Calculated properties

tetragonal Cs2TeCl4Br2 (I4/mmm), neutral Cs vacancy, supercell size: 36 atoms / TPSS (remark: doubtful: the moment doesn't fit the electron count, so bands are partly filled on this k-mesh) / total spin moment ms of the cell 0.750 Bohr magnetons / maximum atom-resolved spin moment 0.030 Bohr magnetons
tetragonal ordered Ga0.5Al0.5Sb (P-4m2), neutral Sb-on-Ga antisite defect (site 2 of 2), 48-atom supercell, elemental reference states / DFT-LDA (remark: doubtful: it includes the strain energy of another functional's geometry) / formation enthalpy 1.6 eV
orthorhombic calcium zirconate, substitutional Si on the O site (3-fold site), 1 out of 24 / DFT (PBEsol) / substitutional energy 10.7 eV
tetragonal TiAg2MgS4 (I-4), (100) surface, 11.3 Å thin film / r2SCAN meta-GGA / electron affinity (EA) 4.7 eV
tetragonal AlCr5 (P4/mmm) / BLYP (remark: doubtful) / electronic density of states near the Fermi level (within about 0.2 eV) 0.222 states/eV per atom / DOS spin polarization near EF -55.01 % / maximum atom-resolved spin moment 2.222 Bohr magnetons
monoclinic Hf6P3SeS5 (Cm) / r2SCAN+D3(BJ) / ρ 7.582 g/cm^3 / average nearest-neighbor distance 2.550 Å / length of lattice vector a 6.297 Å / lattice constant b 10.91 Å / c lattice constant 9.191 Å / lattice angle β of the conventional cell 103.2 deg
rhombohedral GaPt6Ba2As (R-3m) / r2SCAN+SOC / electronic density of states near the Fermi level (within about 0.2 eV) 0.417 states/eV per atom
monoclinic Al2Ga3InP6 (C2), (100) surface, 11.7 Å thin film / r2SCAN+D3(BJ)-ATM / γ_surf 1.1 J/m²
WReSSe3 (Pmn21) / r2SCAN+rVV10+SOC / electronic density of states near the Fermi level (within about 0.4 eV) 0.446 states/eV per atom
monoclinic silver metaborate (AgBO2) (C2/c), (001) surface, 5.7 Å thin film / HSE06 hybrid DFT / γ_surf 0.5 J/m²
trigonal WHfN (P3m1), (11-20) surface, 4.7 Å thin film / r2SCAN+D3(BJ) / work function Φ 3.1 eV
monoclinic PtHfSe2Te2 (Cm), nanosheet, 2 ML / r2SCAN+D3(BJ)-ATM / calculated smallest direct gap 0.592 eV
Pt2BiSe3 (R-3m), neutral Bi vacancy, 48-atom cell, from the pure elements / MACE-MPA-0 (machine-learned potential) (remark: doubtful: it includes the strain energy of another functional's geometry) / formation enthalpy -0.1 eV
MnFe3 (P63/mmc), (0001) surface, 9.7 Å film / r2SCAN meta-GGA (remark: doubtful) / electronic density of states near the Fermi level (within about 0.2 eV) 0.578 states/eV per atom / DOS spin polarization near EF -59.28 %
rhombohedral AlGa6As7 (R3), neutral Ga vacancy (site 2 of 2), supercell size: 42 atoms / DFT (PBEsol) (remark: doubtful) / total spin moment ms of the cell 0.342 Bohr magnetons / maximum atom-resolved spin moment 0.035 Bohr magnetons
rhombohedral Al5P2As2Sb (R3m) / TASK / calculated band gap 1.1 eV
monoclinic HgCa2Br6 (C2/m), nanosheet, 2 ML / DFT-LDA / calculated band gap 2.1 eV
MgGa6Al (P4/mmm) / HSE06 hybrid DFT / electronic density of states near the Fermi level (within about 0.4 eV) 0.321 states/eV per atom
monoclinic PbRu8B9 (Cc), middle one of the dopant pairs / DFT (PBEsol) (remark: doubtful: the cell, or its vacuum, may be too small for this result) / pair interaction energy E_int (negative values indicate attraction) 0.146 eV
tetragonal Ru3WSi2 (P4/mmm), (101) surface, 11.0 Å thin film / rev-vdW-DF2 / electronic density of states near the Fermi level (within about 0.2 eV) 0.585 states/eV per atom
tetragonal Au2Ho (I4/mmm), (001) surface, 9.0 Å thin film / HSE06 hybrid DFT (remark: doubtful) / electronic density of states near the Fermi level (within about 0.2 eV) 0.600 states/eV per atom
orthorhombic Ag2AuPt (Pmm2), (110) surface, 9.2 Å thin film / vdW-DF-cx (remark: doubtful: the k-mesh, or the interpolation on it, may be too coarse) / work function Φ 5.1 eV
monoclinic In6ZnGeN8 (Pm), substitutional Cd on the In site (site 6 of 6), 1 out of 12 / r2SCAN meta-GGA (remark: doubtful) / total spin moment ms of the cell 0.161 Bohr magnetons / maximum atom-resolved spin moment 0.060 Bohr magnetons
trigonal Ga9TeSe5S3 (P3), long dopant–dopant distance / MACE-MPA-0 (machine-learned potential) (remark: doubtful: it includes the strain energy of another functional's geometry) / pair interaction energy E_int (negative values indicate attraction) -0.146 eV
gamma-Ge3N4 (Fd-3m) / DFT (PBEsol) / G_Hill 168.2 GPa / VRH-averaged elastic modulus E 407.4 GPa / elastic modulus C11 380.1 GPa / elastic modulus C12 162.4 GPa / elastic modulus C44 225.2 GPa / Poisson's ratio (Hill) 0.211; vs observed: shear modulus 141 GPa (γ, spinel, nanoindentation)
tetragonal Ga2MgSiN4 (I-42m), substitutional Cd on the Ga site, 1 out of 10 / r2SCAN meta-GGA / length of lattice vector a 4.579 Å / c lattice constant 8.516 Å / average of the 4 shortest interatomic distances from the doping site 2.176 Å / lattice volume change on a per-atom basis 1.941 %
orthorhombic InBi3Te6 (Cmc21), neutral H interstitial defect, supercell size: 40 atoms / r2SCAN meta-GGA / maximum atomic displacement in the host lattice 0.745 Å
tetragonal Pb2BeMgP4 (I-4) / HSE06 hybrid DFT / ρ 5.114 g/cm^3 / average nearest-neighbor distance 2.339 Å / length of lattice vector a 5.663 Å / c lattice constant 11.58 Å / mean nearest-neighbour (NN) distance of lead for a coordination number of 4 2.606 Å
triclinic Nb3Ti5N8 (P-1), substitutional Mo on the Nb site (site 1 of 2), 1 out of 6 / AM05 (remark: doubtful: it includes the strain energy of another functional's geometry) / substitutional energy 1.8 eV
tetragonal SnPd6Nb (P4/mmm), neutral Nb vacancy, 32-atom supercell, elemental reference states / PET-OMAD-S (machine-learned potential) / formation enthalpy 1.7 eV
monoclinic BiAgSrSe3 (P21/m), substitutional Sn on the Bi site, 1 out of 4 / r2SCAN+rVV10 / total spin moment ms of the cell 0.921 Bohr magnetons / maximum atom-resolved spin moment 0.182 Bohr magnetons
monoclinic Cd2Ba4AsP3 (Cm) / DFT (PBEsol) / effective mass of electrons 0.46 m_0